1. AlN(0001) with 3/4 ML of F (1 ML = one per top-layer Al atom), surface Al atom (bonded to F and 3 N; 1.7 Å below the adsorbate-free surface's top heavy atom; one of 3 alike) beside intact adsorbed aniline, coverage 1.00 per nm²: r2SCAN+rVV10 (remark: the slab has an unscreened polarization field; a bond of the surface opens) d_Al-F 1.66 Å, minimum Al–N bond length 1.90 Å, d_max(Al–N) 1.92 Å